{"formula": "wurtzite GaN (0001) slab model (space group P63mc, 6 cation layers, no substrate)", "case": "2×2 surface unit cell, area 35 Å², 2 F⁻ added to the positively charged face and an equal number of H⁺ to the negatively charged face", "xc": "r2SCAN+rVV10", "remark": "not checked against measurements", "polar displacement in the film's middle as a share of the bulk's (along the bulk's direction) [%]": 86, "polar displacement of the cations relative to the anions in the film's middle (in-plane magnitude) [Å]": 0.000, "polar displacement of the cations relative to the anions in the film's middle (toward the positive face) [Å]": 0.550}
{"formula": "a P vacancy near the interface of pseudomorphic In0.5Ga0.5P on GaAs(001)", "case": "0.7 Å into the In0.5Ga0.5P from interface 1, at a site bonded to 3 Ga + 1 In", "xc": "HSE", "remark": "one site in one model; shallow levels aren't counted", "stable charge with the Fermi level at the VBM of GaAs [e]": 1, "stable charge with the Fermi level at the CBM of GaAs [e]": -1}
{"formula": "(Ge, Ce) co-doped monoclinic Hf₀.₅Zr₀.₅O₂ (P21/c) with 3.12% Ge and 3.12% Ce on the cation sites", "case": "fully relaxed, single Hf₁₅Zr₁₅GeCeO₆₄ SQS", "xc": "HSE", "remark": "not checked against measurements", "shortest edge of the pseudocubic cell [Å]": 5.142, "middle edge of the pseudocubic cell [Å]": 5.167, "longest edge of the pseudocubic cell [Å]": 5.344}
{"formula": "cubic CdTe", "case": "cadmium-site indium, lowest-energy configuration for each charge state", "xc": "HSE", "remark": "not checked against measurements", "change in formation energy at a hydrostatic volume change of -1.5% (charge +1, Fermi level at the valence band top) [meV]": 25, "change in formation energy at a hydrostatic volume change of +1.5% (charge +1, Fermi level at the valence band top) [meV]": -24, "change in formation energy at -2% biaxial strain in the (001) plane (charge +1, Fermi level at the valence band top) [meV]": 79, "change in formation energy at +2% biaxial strain in the (001) plane (charge +1, Fermi level at the valence band top) [meV]": 70, "change in formation energy at -1% strain under uniaxial stress along [110] (charge +1, Fermi level at the valence band top) [meV]": 45, "change in formation energy at +1% strain under uniaxial stress along [110] (charge +1, Fermi level at the valence band top) [meV]": 18}
{"formula": "hexagonal La2O3", "sg": "P-3m1", "case": "Al on La's site next to N on O's site, in its lowest form at each charge", "xc": "r²SCAN", "remark": "not checked against measurements", "transition level above valence band (+2/-1) [eV]": 1.51, "pressure coefficient of the transition level's height above the valence band (+2/-1) [meV/GPa]": -5, "pressure coefficient of the transition level's depth below the conduction band (+2/-1) [meV/GPa]": 7}
{"formula": "SiO₂ film on (1-100)-oriented 4H-SiC", "case": "Si atom (bonded to 1 O at 1.76 Å and 3 C at 1.81 Å; 0.0 Å from the defect's centre; 0.6 Å into the 4H-SiC from the interface) at a Si dangling bond (backed by three C) (charge +1; 0.6 Å into the 4H-SiC from the interface) in a stack", "xc": "HSE", "remark": "one small model of the interface", "intrinsic-atomic-orbital (IAO) charge of Si (ground state) [e]": 1.27}
{"formula": "baddeleyite (O₂Zr)", "case": "oxygen–hafnium defect pair (Oᵢ–Hf_Zr), charge +2, atom: Hf with 7 O at 2.03 to 2.27 Å, part of the defect", "xc": "PBEsol ΔSCF on r2SCAN geometries", "remark": "such values missed their lab check, which had only other elements; the frozen core may make Hf's shifts 10 to 20% too large", "core-level Hf 4f binding-energy shift (relative to Hf on Zr's site at charge 0) [eV]": 0.52}
{"formula": "splitting of surface-bound N₂H₄ into 2 surface-bound NH₂ fragments on ruthenium(0001) with a pre-existing oxygen coverage of 5.9 atoms per nm²", "case": "1.02 nm² surface supercell", "xc": "optB88-vdW//rev-vdW-DF2", "remark": "the same calculation in rev-vdW-DF2 missed its lab check on clean surfaces' barriers; any barrier to entering the layer is left out", "energy of the transition state relative to the gas-phase reactant [eV]": -1.46}
{"formula": "α-cristobalite SiO2(101) with 4.9 Si-CH3 per nm²", "case": "band of the umbrella of CH3 bonded to Si (8 modes per cell), in-plane cell area of 1.6 nm²", "xc": "r2SCAN+rVV10", "remark": "such values missed their lab check in r2SCAN+rVV10", "harmonic wavenumber of the band's lowest mode [cm-1]": 1264, "harmonic wavenumber of the band's highest mode [cm-1]": 1284, "harmonic wavenumber (as seen by a field normal to the surface) [cm-1]": 1284, "harmonic wavenumber (as seen by a field parallel to the surface) [cm-1]": 1264}
{"formula": "reaction Co(CH3CH(CH3)NCHCNCH(CH3)CH3)* → Co* + CH3CH(CH3)NCHCNCH(CH3)CH3* on Co/Si-terminated CoSi(100) precovered with 12.8 Si per nm²", "case": "in-plane cell area 1.56 nm²", "xc": "optB88-vdW//rev-vdW-DF2", "remark": "the same calculation in rev-vdW-DF2 missed its lab check on clean surfaces' barriers; the surface itself rearranges; the layer rearranges into a higher form than its reference, and a lower one may exist; the path may rise further; only an estimate, as no saddle converged", "reverse activation barrier from the separately adsorbed products [eV]": 1.27}
{"formula": "Ga atom inserted into amorphous W₂C", "case": "largest interstitial voids as initial sites, relaxed, arithmetic mean over sites", "xc": "r²SCAN", "remark": "this method missed its lab check; a learned potential made the glass; an estimate, as the glass settled further at some sites; other atoms move most in some hops; single hops understate the barrier to diffusion", "solution energy at the easiest hop's saddle (against bulk Ga) [eV]": 3.42}
{"formula": "second transition state in the aqueous cleavage of the Sn-O bond of Sn(OH)3-OSn(OH)2CH3 (a cluster model of a tin-oxo resist) by HF2⁻", "case": "3 further explicit waters, etchant at 1 mol/L, a path on which the metal first binds the new group; at this point: Sn-F forms", "xc": "B3LYP-D4/C-PCM", "Sn-O distance (bond to the leaving group) [Å]": 2.114, "magnitude of the imaginary frequency [cm-1]": 87, "Sn-F distance (forming bond) [Å]": 2.939, "angle between the forming bond and the bond to the leaving group [degrees]": 74}
{"formula": "monoclinic HfO₂", "sg": "P2₁/c", "case": "silicon–lanthanum defect pair (Si_Hf–La_Hf), charge 0, spin 1/2, about C1 symmetry, nucleus: Hf with 7 O at 2.01 to 2.27 Å, 2.14 Å from the atom with the most spin", "xc": "HSE", "remark": "a lower, rearranged state exists; the isotropic part lacks core polarization", "principal ¹⁷⁷Hf hyperfine value (smallest in size) [MHz]": -19.0, "principal ¹⁷⁷Hf hyperfine value (middle in size) [MHz]": -20.7, "principal ¹⁷⁷Hf hyperfine value (largest in size) [MHz]": -22.2}
{"formula": "MoCl₂ on Si-terminated Mo₃Si(110) with 17.7 preadsorbed Si atoms per nm²", "case": "in-plane cell area 1.35 nm²", "xc": "rev-vdW-DF2", "remark": "the surface itself rearranges; an adsorbed state may be short-lived; the search may have missed a lower arrangement of the layer", "shortest bond from adsorbate Mo to surface Si [Å]": 2.42, "shortest bond from adsorbate Mo to surface Mo [Å]": 3.33, "shortest bond from adsorbate Cl to surface Si [Å]": 2.23, "longest Mo-Cl bond length within the adsorbate [Å]": 2.69}
{"formula": "amorphous In-Ga-Zn oxide (In:Ga:Zn = 3:1:1)", "case": "In atom (bonded to 5 O; 3.71 Å from the defect) at an O vacancy holding one H (charge +1; as H on metal; the missing O was bonded to 3 In; nearest metals In at 2.0 Å, In at 2.1 Å, In at 2.3 Å, Zn at 2.8 Å and Ga at 3.3 Å)", "xc": "LAK on r2SCAN geometries", "remark": "such values missed their lab check, which had only other elements; a learned potential made the glass; includes a lasting rearrangement of the glass", "quadrupole coupling C_Q of ¹¹⁵In [MHz]": 238}
{"formula": "P substituting for Si at the coincidence interface of C54 TiSi2(001) with bcc Ta(110)", "case": "substituting for Si 0.7 Å from the interface plane, one solute atom per 1.18 nm², matched at 6:15 surface cells, rotated by 10.7°, Ta strained by 1.6% and 0.2%, with a the shortest axis and c the longest", "xc": "r²SCAN", "remark": "not checked against measurements; an idealized interface, with no sites tried inside the Ta", "segregation energy from a substitutional site in bulk TiSi2 (negative if bound) [eV]": -0.23}